C₂I in No. 51 by r2SCAN+rVV10 -> density 4.33 g/cm³, cohesive energy 5.58 eV/atom, states at Fermi level 0.18 per eV per atom
Co₂PaSi₂ in No. 129 by r2SCAN meta-GGA -> energy of formation -0.71 eV/atom